Computed values

r²SCAN predicts that cubic Mo12As3P (Fm-3) has a density ρ of 9.800 g/cm^3, an average nearest-neighbor distance of 2.526 Å, an a-axis length of 9.843 Å and an average distance from the Mo site to its 14 nearest neighbors of 2.860 Å.
r²SCAN gives tetragonal In2AlS4 (I-4) a density ρ of 3.542 g/cm^3, an average nearest-neighbor distance of 2.354 Å, an a-axis length of 5.903 Å, a lattice parameter c of 10.36 Å and an average distance from the S site to its 3 nearest neighbors of 2.483 Å.
r²SCAN predicts that MnIr2 (Cmcm) (remark: not the ground state; doubtful) has a density ρ of 18.68 g/cm^3, an average nearest-neighbor distance of 2.608 Å, an a-axis length of 2.679 Å, a unit-cell edge length b of 13.80 Å, a lattice parameter c of 4.226 Å and an average distance from the Mn site to its 12 nearest neighbors of 2.640 Å.
r²SCAN predicts that KYHfTiO6 (F-43m) has a density ρ of 5.968 g/cm^3, an average nearest-neighbor distance of 2.119 Å, an a-axis length of 7.943 Å and an average distance from the Y site to its 12 nearest neighbors of 2.809 Å.